DFT-HSE06 run on H interstitial near the HfO2/GaAs(110) interface, 1.9 Å into the GaAs from interface 2, the lower (110) face of GaAs against HfO2, bonded to 1 As + 1 Ga at charge +1, bonded to 1 Ga at charge -1 (remark: one site in one model; this method missed its lab check) finished: isotropic As-75 hyperfine coupling of the atom with the most spin (charge state 0) = 278.4 MHz